Calculated properties

With r²SCAN on r²SCAN+rVV10 geometries, we obtain for an isolated slab with 8 metal-atom layers built from bulk ferroelectric Pca21 Hf₀.₅Zr₀.₅O₂ in the (101) orientation (polar axis c, Hf and Zr in alternate planes, with 1 × (O replaced by N on the positive face and H⁺ added on the negative face) per 37 Å² cell) (remark: not checked against measurements) a surface energy γ (mean of both faces, relative to the crystal and free NH3 and H2O at 0 K) of 2.1 J/m2, an E_rel w.r.t. bulk monoclinic P21/c, NH₃(g) and H₂O(g) at 0 K of 645.4 meV per cation, an energy of the parent bulk crystal relative to the bulk monoclinic (P21/c) phase of 54.6 meV per cation and a surface charge-pair formation energy E_f with respect to the clean film (per pair, NH₃ in, H₂O out, favorable if negative) of 0.490 eV. With PBEsol on r²SCAN+rVV10 geometries, we obtain for a free-standing (010) film of 8 cation layers cut from polar orthorhombic (Pmn21) HfO2 (indexed on a 3.4 × 5.1 × 3.8 Å cell, bare) (remark: not checked against measurements; it may have no barrier to the lower form; only metastable) a surface energy γ (mean of both faces) of 0.9 J/m2, an energy with respect to the bulk monoclinic (P21/c) phase of 305.0 meV per cation and a magnitude of the vacuum-level offset between the two faces of 0.00 eV. With r²SCAN on r²SCAN+rVV10 geometries, we obtain for a free-standing (010) film of 8 cation layers cut from polar orthorhombic (Pca21) ZrO2 (polar axis c, with 2 × (O replaced by 2 F) on each face per 27 Å² cell) (remark: not checked against measurements) a surface energy γ (mean of both faces, relative to the crystal and free HF and H2O at 0 K) of -1.2 J/m2, an E_rel w.r.t. bulk monoclinic P21/c, HF(g) and H₂O(g) at 0 K of -211.3 meV per cation, an energy of the parent bulk crystal relative to the bulk monoclinic (P21/c) phase of 50.0 meV per cation, a surface reaction energy for HF on the bare film, per O swapped for 2 F with H₂O eliminated (negative if downhill) of -2.603 eV and a magnitude of the vacuum-level offset between the two faces of 0.00 eV.